Calculated properties

Calculations on the (11-20) surface plane of Au2Sb (P6_3/mmc) (film 8.3 angstroms in thickness) with HSE06 yield an electron work function of 4.73 eV.

With GGA-PBEsol, we obtain for the (11-20) surface plane of Nb2WCN2 (P-6m2) (film 5.9 angstroms in thickness) an electron work function of 4.26 eV.

With BEEF-vdW, we obtain for the (100) surface plane of Zn2InAl2 (I4/mmm) (film 9.9 angstroms in thickness) an electron work function of 4.45 eV.

Calculations on the (101) surface plane of La4PdZn (P4/mcc) (film 4.7 angstroms in thickness) with HSE06 yield an electron work function of 2.80 eV.

With HSE06, we obtain for the (100) surface plane of Sc2Co2Si (Immm) (film 3.8 angstroms in thickness) an electron work function of 3.60 eV.

With HSE12s, we obtain for the (0001) surface plane of Ta2Nb5 (R-3m) (film 13.3 angstroms in thickness) an electron work function of 3.86 eV.

With HSEsol, we obtain for the (101) surface plane of CaIr2Zn4 (I4/mmm) (film 12.3 angstroms in thickness) an electron work function of 4.84 eV.

With vdW-DF2, we obtain for the (11-20) surface of Sc2SiSe (R-3m) (7.6 Å film) an electron work function of 3.99 eV.

Calculations on the (010) surface of Y3RhPd2InSn2 (Amm2) (13.3 Å film) with GGA-PBEsol yield an electron work function of 3.45 eV.

Calculations on the (10-10) surface of CaHgSn (P63mc) (4.2 Å film) with LDA yield an electron work function of 3.86 eV.

Calculations on a thin (110)-oriented layer of ordered PdIn0.5Al0.5 (thickness t ≈ 9 Å) with r²SCAN yield an electron work function of 4.65 eV.

With r2SCAN+SOC, we obtain for the (11-20) surface plane of PtAu3 (R-3m) (film 7.1 angstroms in thickness) an electron work function of 5.03 eV.

Calculations on the (101) surface plane of Zr4NiCu (P4/mcc) (film 6.0 angstroms in thickness) with GGA-PBEsol yield an electron work function of 3.63 eV.

Calculations on the (110) surface plane of ZrTi2Ru3 (P4/mmm) (film 8.8 angstroms in thickness) with GGA-PBEsol yield an electron work function of 4.48 eV.

Calculations on the (010) surface of PdAuBi4 (P21/c) (13.6 Å film) with HSE06 yield an electron work function of 4.11 eV.

Calculations on a (110) film of CoV (about 10 Å thick, with Fe for the outermost Co) with r²SCAN (remark: doubtful) yield an electron work function of 4.53 eV.

With HSE06, we obtain for the (110) surface plane of CrRh2Te4 (C2/m) (film 7.5 angstroms in thickness) an electron work function of 4.88 eV.

Calculations on the (110) surface plane of Ba3Ag4Sn2 (C2/m) (film 8.9 angstroms in thickness) with GGA-PBEsol yield an electron work function of 3.42 eV.

Calculations on the (11-20) surface plane of MgLaNi2Si2 (P-3m1) (film 8.2 angstroms in thickness) with MS-B86bl yield an electron work function of 3.66 eV.

Calculations on the (10-10) surface plane of Y3NiSn5 (P-62m) (film 19.9 angstroms in thickness) with HSE06 yield an electron work function of 3.32 eV.

With HSEsol, we obtain for the (100) surface plane of SrRhSn (P4/nmm) (film 13.4 angstroms in thickness) an electron work function of 3.20 eV.

With r2SCAN+SOC, we obtain for the (110) surface plane of TaRu3Al2 (P4/mmm) (film 6.5 angstroms in thickness) an electron work function of 4.77 eV.

With r²SCAN, we obtain for the (100) surface plane of BaAuSn3 (I4mm) (film 7.5 angstroms in thickness) an electron work function of 3.77 eV.

Calculations on the (101) surface plane of CaNi2Cu4 (I4/mmm) (film 3.8 angstroms in thickness) with vdW-DF-cx yield an electron work function of 4.74 eV.

Calculations on a thin (10-10)-oriented layer of Sc2FeCo3 (approximately 8 Å thick, indexed in the unit cell of the ordered structure) with HSE06 (remark: doubtful) yield an electron work function of 3.31 eV.

Calculations on the (100) surface plane of CoPdP (P4/nmm) (film 5.3 angstroms in thickness) with TM yield an electron work function of 4.85 eV.

With PBEsol+SOC, we obtain for the (010) surface plane of TiCoSi (P2_1/m) (film 3.6 angstroms in thickness) an electron work function of 3.93 eV.

Calculations on the (001) surface plane of LaAu4 (I4/mmm) (film 4.8 angstroms in thickness) with r2SCAN+SOC (remark: doubtful) yield an electron work function of 3.98 eV.

Calculations on the (010) surface plane of HfZr2N (Immm) (film 4.4 angstroms in thickness) with r²SCAN yield an electron work function of 3.27 eV.

With N12-SX, we obtain for a thin (110)-oriented layer of MgLaNiAl (around 8 Å in thickness, indices relative to the ordered structure's axes, outermost Al exchanged for Tl) an electron work function of 3.86 eV.

With LDA, we obtain for the (001) surface of InNiO3 (Pnma) (10.2 Å film) (remark: doubtful) an electron work function of 5.99 eV.

Calculations on the (100) surface of MgPt5Pd2 (I4/mmm) (7.8 Å film) with HSE12 yield an electron work function of 5.04 eV.